Computed values

HSE06 hybrid DFT predicts that Ca₅Ir₃S₁₂ in P-62m, hexagonal (uniaxially strained by +1.6% along [1-100], zero transverse strain) has a density of states within about 0.4 eV of the Fermi energy of 0.430 states/eV per atom. DFT (PBEsol) gives In₄Pd₆SnPb in C2/m, monoclinic (+1% (100) biaxial strain, out-of-plane dimension fixed) a density of states within about 0.4 eV of the Fermi energy of 0.328 states/eV per atom, an energy difference ΔE with respect to the unstrained lattice of 2.880 meV per atom and an average of the two in-plane principal stresses (tension taken as positive) of 2.499 GPa.